DFT results

We ran r²SCAN on nitrogen on the selenium site in ZnSe (net charge -1 e) and found that its off-center displacement of N is 0.00 Å.